Calculated properties

r2SCAN meta-GGA gives neptunium tetrabromide in I41/amd (+2.25% equibiaxial strain in (100)) a volume of 33 Å³/atom.

vdW-DF3-opt1 gives BaPbNCl in Pmm2 (at 4.5 gigapascals) a volume of 24 Å³/atom.

BEEF-vdW predicts that In2Ga3P4Sb in R3m (uniaxial strain ε = -4.5% along [11-20]) has a theoretical band gap of 0.0 eV.

r2SCAN meta-GGA predicts that Ag2MgZrSeS3 in Pm has a volume of 22 Å³/atom.

rVV10 predicts that VTaCTe2 in P3m1 has an energy of formation of -0.3 eV/atom.

r2SCAN meta-GGA gives Ti2Nb2C3 in R-3m an energy of formation of -0.8 eV/atom.

DFT (PBEsol) gives Sr4SeTe3 in Cmmm a volume of 35 Å³/atom.

HSE06 hybrid DFT gives LiLa2RuO6 in P21/c a theoretical band gap of 2.3 eV.

r2SCAN meta-GGA predicts that Cu2CdO4 in I41/a has a hole mass (harmonic mean over directions) of 3.171 m_e.

vdW-DF-C09 predicts that In2O2ClBr in Pmm2 (on the lattice of Tl2O2ClBr) has a mean electron mass of 0.32 m_e.

HSE12 predicts that MoPtSe2Te2 in P-3m1 has a theoretical band gap of 0.0 eV.

SG4 gives BeCd3Se2Te2 in Pmm2 an energy of formation of -0.4 eV/atom.